{"compound": "NiAs-type SnCu", "space_group": "P63/mmc", "system": "at 9 GPa", "method": "DFT (LDA)", "average DOS within approximately ±0.2 eV of the Fermi level [states/eV per atom]": 0.304, "mean Fermi speed [10⁵ m/s]": 11.77}
{"compound": "BO2N", "space_group": "Pmm2", "system": "lattice parameters set to BC2N values", "method": "DFT-PBEsol", "average DOS within approximately ±0.2 eV of the Fermi level [states/eV per atom]": 0.201, "mean Fermi speed [10⁵ m/s]": 3.056}
{"compound": "NbHfC2", "space_group": "R-3m", "method": "PW91", "average DOS within approximately ±0.2 eV of the Fermi level [states/eV per atom]": 0.326, "mean Fermi speed [10⁵ m/s]": 6.189}
{"compound": "ordered WGe0.5Si1.5", "space_group": "Cm", "method": "DFT (LDA)", "average DOS within approximately ±0.2 eV of the Fermi level [states/eV per atom]": 0.116}
{"compound": "Al6CuPt2", "space_group": "P-3m1", "system": "P = 6 GPa", "method": "DFT-r2SCAN", "average DOS within approximately ±0.2 eV of the Fermi level [states/eV per atom]": 0.320}
{"compound": "InAuTe2", "space_group": "P3m1", "method": "DFT-r2SCAN", "average DOS within approximately ±0.2 eV of the Fermi level [states/eV per atom]": 0.203}
{"compound": "Zr2CN", "space_group": "R-3m", "method": "PW91", "average DOS within approximately ±0.2 eV of the Fermi level [states/eV per atom]": 0.256, "mean Fermi speed [10⁵ m/s]": 8.099}
{"compound": "awaruite (Ni3Fe)", "method": "DFT-r2SCAN", "average DOS within approximately ±0.2 eV of the Fermi level [states/eV per atom]": 0.600, "mean Fermi speed [10⁵ m/s]": 3.813, "spin polarisation near the Fermi level [%]": -58.02, "largest atomic spin magnetic moment [Bohr magnetons]": 3.191, "measured": "ordered moment = 2.97 μB (Cu3Au type (L1_2), for Fe, 298 K, neutron diffraction and magnetization)"}
{"compound": "La2CoNi", "space_group": "R3m", "system": "at 4 GPa", "method": "DFT-PBEsol", "average DOS within approximately ±0.2 eV of the Fermi level [states/eV per atom]": 1.211}
{"compound": "ordered W0.6Mo0.4", "space_group": "I4/mmm", "method": "DFT-PBEsol", "average DOS within approximately ±0.2 eV of the Fermi level [states/eV per atom]": 0.524, "Drude plasma energy ħω_p averaged over directions [eV]": 7.803, "intraband plasma energy for polarisation parallel to the basal plane [eV]": 7.886, "unscreened plasma frequency along c [eV]": 7.634, "ρ0λ averaged over transport directions [10⁻¹⁶ Ω m²]": 7.346, "bulk resistivity × MFP, basal plane [10⁻¹⁶ Ω m²]": 7.230}
{"compound": "WTaSSe3", "space_group": "P3m1", "system": "-2% strain applied along the [11-20] axis", "method": "vdW-DF-cx", "average DOS within approximately ±0.2 eV of the Fermi level [states/eV per atom]": 0.437}
{"compound": "Ti2TaZrSi4", "space_group": "Pmmm", "system": "ε_biax = -3.6% in the (100) plane", "method": "BLYP", "average DOS within approximately ±0.2 eV of the Fermi level [states/eV per atom]": 0.579}
{"compound": "PtMoS4", "space_group": "C2/m", "method": "GFN1-xTB (tight binding)", "remark": "doubtful: it relaxed to a cell whose proportions differ from the given one's by over 8%", "average DOS within approximately ±0.2 eV of the Fermi level [states/eV per atom]": 0.645}
{"compound": "Y3ScCu4", "space_group": "Im-3m", "system": "+1.5% biaxial strain in the (001) plane", "method": "DFT (LDA)", "average DOS within approximately ±0.2 eV of the Fermi level [states/eV per atom]": 0.628, "strain energy Es [meV/atom]": 3.294, "mean in-plane stress (negative in compression) [GPa]": 1.997}
{"compound": "FePd2Co", "space_group": "P2/m", "method": "DFT-r2SCAN", "average DOS within approximately ±0.2 eV of the Fermi level [states/eV per atom]": 0.653, "mean Fermi speed [10⁵ m/s]": 4.023, "spin polarisation near the Fermi level [%]": -62.04, "largest atomic spin magnetic moment [Bohr magnetons]": 3.207}
{"compound": "Au4Ti", "space_group": "I4/m", "method": "DFT-PBE", "remark": "doubtful", "average DOS within approximately ±0.2 eV of the Fermi level [states/eV per atom]": 0.514}